Calculations on the gas-phase dissociation W(tBu)Cl5 → W(tBu)Cl4 + Cl with r²SCAN-D4//ωB97X-D3(BJ) (remark: not checked against measurements) yield a 0 K bond dissociation energy of 2.12 eV.
Calculations on Al(N(CH3)2)(C2H5)2 adsorbed on Al-terminated Al3Ta(110) with rev-vdW-DF2 (remark: this method missed its lab check; some starts fell apart, so it may be short-lived) yield a ΔE_ads (negative for stable adsorption) of -2.10 eV and an energy of formation from Al(s), CH4(g), NH3(g) and H2(g) of 2.36 eV.
With transition-state theory on rev-vdW-DF2//r²SCAN+rVV10, we obtain for the etch step NF3(g) → F (on 2 Cu) + NF2 (on 3 Cu) (NF3 breaking its N-F bond) on bare Cu(100) (1.01 nm² cell) (remark: not checked against measurements) a base-10 logarithm of the forward rate per unoccupied site in s⁻¹, from the gas at 1 Torr, 25 °C of 1.8, a base-10 logarithm of the forward rate per unoccupied site in s⁻¹, from the gas at 1 Torr, 250 °C of 2.2, a base-10 logarithm of the forward rate per unoccupied site in s⁻¹, from the gas at 1 Torr, 600 °C of 2.6 and a log10 of the rate constant (s⁻¹) from the adsorbed state at 25 °C of 11.1.
With binary-encounter-Bethe (BEB) theory on Hartree-Fock orbitals with an ωB97M-V threshold, we obtain for gaseous YCp3 (name: tris(cyclopentadienyl)yttrium) (remark: not checked against measurements; Hartree-Fock's electronic state may differ from DFT's) a total electron-impact ionization cross section at 8 eV of 0.193 Å², a total electron-impact ionization cross section at 10 eV of 1.74 Å², a total electron-impact ionization cross section at 12 eV of 4.12 Å², a total electron-impact ionization cross section at 15 eV of 7.56 Å², a total electron-impact ionization cross section at 20 eV of 14.9 Å² and a total electron-impact ionization cross section at 30 eV of 25.8 Å².
Calculations on gaseous AsCl2(NCO) (name: dichloro(isocyanato)arsine) with r²SCAN-D4//ωB97X-D3(BJ) (remark: not checked against measurements; an electronic state is unsure) yield a vertical first electron affinity of 0.28 eV.
Calculations on gaseous In(C5Me5) (name: (pentamethylcyclopentadienyl)indium) with ωB97X-D3(BJ) yield a Hirshfeld charge on In of 0.18 e and a Hirshfeld charge on the pentamethylcyclopentadienyl ligand of -0.18 e.
Calculations on ZnCl2 adsorbed on the Ir(111) surface with RPBE//rev-vdW-DF2 (remark: the same calculation in rev-vdW-DF2 missed its lab check on binding energies) yield a harmonic free energy of adsorption at 10 Pa and 200 °C of 0.61 eV, a harmonic free energy of adsorption at 10 Pa and 300 °C of 0.85 eV and a harmonic free energy of adsorption at 10 Pa and 400 °C of 1.08 eV.
Calculations on an α-In2Se3-type monolayer of Ga2Se3 (relaxed from a polar start, fourfold metal below and sixfold above) with PBEsol with spin-orbit coupling (remark: not checked against measurements) yield a computed band gap Eg of 1.01 eV.
With harmonic transition-state theory on rev-vdW-DF2, we obtain for the reaction CHCHCHC* → CHCHC* + CH* on Si-terminated ZrSi2(021) (axes c < a < b) (remark: this method missed its lab check on barriers) a log10(k1/s⁻¹), forward step, T = 200 °C of 0.2, a log10(k1/s⁻¹), forward step, T = 300 °C of 2.5, a log10(k1/s⁻¹), forward step, T = 400 °C of 4.1 and a log10 of the reverse rate coefficient in s⁻¹ per surface site at 300 °C, for unit coverages of the reacting species of -3.9.
Calculations on a Ga atom (neighbours O at 1.86, 1.87 and 1.88 Å; H at 1.57 Å; nearest metal Zn at 3.14 Å; 1.57 Å from the defect) at interstitial H (charge -1; as H on metal; nearest metals Ga at 1.6 Å, Ga at 2.4 Å, Zn at 2.5 Å, Zn at 3.0 Å and In at 3.5 Å) in amorphous In-Ga-Zn oxide (In:Ga:Zn = 2:2:1) with r²SCAN ΔSCF (remark: not checked against measurements; a learned potential made the glass; usually not the lowest form at this charge; includes a lasting rearrangement of the glass; without the cell's charged background, about 0.2 eV higher per unit of positive charge) yield a Ga 2p binding energy relative to the average for gallium in the defect-free film of 0.32 eV.
Calculations on antipolar orthorhombic (Pbca) ZrO2 with Si on 6.25% of the cation sites, with the dopants filling adjacent cation planes in turn, normal to the polar phase's c axis (Zr30Si2O64 supercell, zero stress) with r²SCAN+rVV10 yield a unit-cell volume per cation site of 33.68 Å³.
Calculations on a native Al interstitial (Al_i) in aluminum nitride (charge 0, spin 1/2, about Cs symmetry, nucleus: Al with 3 N at 1.89 to 1.94 Å and 1 Al at 2.30 Å, with the most spin) with HSE06 hybrid DFT (remark: the isotropic part lacks core polarization) yield a smallest-magnitude principal value of the ²⁷Al hyperfine tensor of 137 MHz, an intermediate-magnitude principal component of A(²⁷Al) of 144 MHz and an aluminum-27 A-tensor principal value with the largest magnitude of 185 MHz.
With r²SCAN+rVV10, we obtain for a C atom (in C2H6Al; bonded to 3 H and Al) of reacted AlHMe2 (split into C2H6Al (on Rh) and H (on Rh)) on clean Rh(111) surface (surface coverage 1.01 nm⁻²) (remark: other products may be lower) a length of the C–H bond of 1.09 angstrom, a length of the C–Al bond of 1.94 angstrom and a height relative to the topmost heavy atom of the surface before adsorption of 3.8 angstrom.
Calculations on the gas-phase dissociation SnCl3(OEt)⁻ → SnCl3⁻ + OEt with ωB97M-V//ωB97X-D3(BJ) (remark: not checked against measurements; a structure keeps a stray imaginary mode) yield an energy change on dissociation at 0 K of 1.15 eV.
Calculations on Ga replacing Ti (Ga_Ti) in rutile titanium dioxide (charge 0, spin 1/2, about C1 symmetry, nucleus: O with 3 Ti at 1.93 to 2.02 Å, 2.75 Å from the atom with the most spin, mean of 2 alike) with HSE06 hybrid DFT yield an a_iso(¹⁷O) of -6.11 MHz, a ¹⁷O dipolar hyperfine coupling T (A∥ = a_iso + 2T) of -4.81 MHz, an eQV_zz/h at the ¹⁷O nucleus of 1.81 MHz, an EFG asymmetry parameter η of 0.84, a spin density integrated over the atom's Voronoi cell of 0.026 electrons and a l = 0 projected spin population in the atom's PAW sphere of 0.001 electrons.
With r²SCAN+rVV10, we obtain for the etch step (*Si)SnF3 + *Si-F → *Si + *Si + SnF4(g) (SnF4 leaving, with a neighbour's F; once the site has reacted with 2 F2; Sn in place of the reacting Si atom) on Si(100)-(2×1), with one F on each dimer atom (1.18 nm² cell) (remark: this method missed its lab check on desorption; may include the relief of strain in an etched pit) a ΔE for the reaction giving separated products of 3.20 eV.
With LAK on r²SCAN geometries, we obtain for an In atom (with a share of the trapped electrons; neighbours O at 2.14, 2.31 and 2.35 Å; nearest metal Zn at 2.77 Å; 2.56 Å from the defect) at interstitial H (charge -1; as a hydroxyl; nearest metals Ga at 2.4 Å, In at 2.6 Å, Ga at 2.7 Å, Ga at 2.9 Å and Zn at 3.1 Å) in amorphous InGaZnO4 generated with a cooling rate of 3 K/ps (remark: such values missed their lab check, which had only other elements; a learned potential made the glass; metals trap two of the electrons, and in HSE06 such forms are almost never as stable as charge +1) a ¹¹⁵In nuclear quadrupole coupling constant (C_Q) of -293 MHz and an EFG asymmetry parameter η of 0.61.
With HSE06 on r²SCAN geometries, we obtain for an O atom (bonded to 4 Zn; 3.30 Å from the defect) at an O vacancy holding one H (charge +1; as H on metal; the missing O was bonded to 2 Ga and 1 Zn; nearest metals Ga at 1.7 Å, Zn at 2.9 Å, Ga at 3.0 Å, Zn at 3.4 Å and Zn at 3.4 Å) in amorphous gallium zinc oxide with an atomic Ga:Zn ratio of 1:2 (remark: such values missed their lab check; a learned potential made the glass) an oxygen-17 quadrupolar coupling C_Q of -2.05 MHz.
Calculations on H trapped at a vacancy of Mo in molybdenum phosphide (P-6m2) (H in 2-fold Mo coordination) with r2SCAN meta-GGA yield a partial charge on hydrogen from Bader analysis of -0.26 e and a Bader atomic volume of hydrogen of 4.4 Å³.
Calculations on the gas-phase dissociative ionization e⁻ + MoMeF3 → MoF3⁺ + CH3 + 2 e⁻ with CCSD(T)//ωB97X-D3(BJ) (remark: not checked against measurements) yield a thermochemical reaction threshold ΔE(0 K) of 11.80 eV.
With r²SCAN + Boltzmann transport with a constant mean free path, we obtain for Ta2Be (I4/mcm) (r2SCAN structure) (remark: this method missed its lab check) a low-field Hall coefficient R0 for H ∥ a at T = 295 K of 1.76 ×10⁻¹⁰ m³/C, an ordinary Hall resistivity per unit field ρH/B at 295 K for weak B along c (negative for electron-like conduction) of 5.04 ×10⁻¹⁰ m³/C and a directionally averaged low-field Hall coefficient R0 at T = 295 K of 2.85 ×10⁻¹⁰ m³/C.
Calculations on Ti-terminated L10 TiAl(110) with a flat, clean surface (1×1 surface unit cell) with r2SCAN meta-GGA yield a relaxation of the surface layer spacing d12 (positive if it expands) of -10.2 %.
Calculations on lone Li atom on a substrate-free h-BN monolayer having a single vacancy at an B site with HSE06+rVV10 on r²SCAN+rVV10 geometries (remark: not checked against measurements; leaving the opening costs more) yield a barrier to cross the sheet from its landing position of 1.70 eV.
Calculations on Sn on Te's site in 2H-MoTe2 (P63/mmc) with DD-RSH-CAM (remark: a charge may not be stable) yield a lowest value of q among the stable charge states of -2 e.